Calculated properties

[r²SCAN+SOC] ZrCuGeAs [No. 129], (100) slab, 9.2 Å thick film: work function Φ = 4.54 eV
[PBEsol] Hf2Sb [I4/mmm], (001) surface, 9.4 Å film: work function Φ = 4.18 eV
[vdW-DF-cx] Mg₂Ga₂Al₃ [No. 12], (100) slab, 4.7 Å thick film: work function Φ = 3.82 eV
[r2SCAN] LaRhPdP2 [P4/nmm], (100) surface, 4.2 Å film: work function Φ = 3.91 eV
[HISS] La5GaSe4 [I4/m], (100) surface, 4.8 Å film: work function Φ = 2.64 eV
[HSE12] Ca2PdAu, (110) film, about 10 Å thick, with Ba for the outermost Ca: work function Φ = 1.99 eV
[r2SCAN] ScNi [No. 221], (110) slab, 17.7 Å thick film: work function Φ = 3.59 eV
[r²SCAN+rVV10] MoRhCo₂ [No. 156], (11-20) slab, 8.0 Å thick film: work function Φ = 4.36 eV
[BEEF-vdW] MoP [I41md], (110) surface, 5.6 Å film: work function Φ = 4.68 eV
[HSE06] TaPd₅Zn₄ [No. 123], (110) slab, 8.0 Å thick film: work function Φ = 4.34 eV
[HSE06] Hf5Mn4Ru [P4/mmm], (110) surface, 6.7 Å film: work function Φ = 4.24 eV
[PBEsol] TaNbIn [No. 107], (100) slab, 3.5 Å thick film: work function Φ = 3.77 eV
[PBEsol] Y₂IrGe, film, in (010) orientation,, about 8 Å thick, orientation given in the ordered crystal's axes, with nickel in place of the outermost iridium: work function Φ = 3.48 eV
[PBEsol] MgTaIr₂ [No. 123], (110) slab, 4.2 Å thick film: work function Φ = 4.40 eV
[mBEEF] TaPt2Si3, (010) film, about 9 Å thick (on the ordered crystal's own axes), with Ti for the outermost Ta: work function Φ = 4.06 eV
[HSE06] MnFe₄Ni [No. 38], (010) slab, 4.2 Å thick film (remark: doubtful): work function Φ = 3.79 eV
[r2SCAN] Zr₃RuO, film, in (110) orientation,, about 9 Å thick, orientation given in the ordered crystal's axes, with hafnium in place of the outermost zirconium: work function Φ = 3.49 eV
[HSE06] Ti₃TaNb, film, in (110) orientation,, about 10 Å thick, orientation given in the ordered crystal's axes, with scandium in place of the outermost niobium: work function Φ = 3.29 eV
[HSE06] ZrCo2P2 [I4/mmm], (100) surface, 7.3 Å film (remark: doubtful): work function Φ = 4.36 eV
[HSE06] Ca₂Mg₃Au₂Ga [No. 8], (010) slab, 6.5 Å thick film: work function Φ = 3.28 eV
[PBEsol] Fe3SnGe, (10-11) film, about 8 Å thick (on the ordered crystal's own axes), with Co for the outermost Fe: work function Φ = 4.63 eV
[optB88-vdW] VMo₁₁, film, in (001) orientation,, approx. thickness: 13 Å, orientation: {110} (parent cubic basis): work function Φ = 4.99 eV
[r²SCAN+rVV10] CaRuSn [No. 129], (100) slab, 11.3 Å thick film: work function Φ = 3.67 eV
[HSE06] In₇GaSe₅S₃, Ge_In center (site 1 of 7) in a sheet, 1 of 14 replaced (remark: doubtful): work function Φ = 4.45 eV
[r2SCAN] Hf2Si [I4/mcm], (100) surface, 13.0 Å film: work function Φ = 2.86 eV
[HSE06] IrCo₂Pt [No. 166], (11-20) slab, 5.3 Å thick film: work function Φ = 4.55 eV
[PBEsol] Nb₅Pd₄As₄ [No. 87], (110) slab, 7.4 Å thick film: work function Φ = 4.26 eV
[BEEF-vdW] Ba₂YMoO₆ [No. 225], (110) slab, 8.8 Å thick film: work function Φ = 3.35 eV
[PBEsol] ZrFeSb [No. 186], (11-20) slab, 6.5 Å thick film: work function Φ = 4.10 eV
[HSE06] Ru₂Co₃Ni₂ [No. 8], (010) slab, 8.9 Å thick film (remark: doubtful): work function Φ = 4.40 eV
[SCAN] Ti₆Al₂O [No. 164], (10-10) slab, 9.9 Å thick film: work function Φ = 4.13 eV
[PBEsol] Fe₃Co₂Pd [No. 123], (101) slab, 10.4 Å thick film: work function Φ = 4.42 eV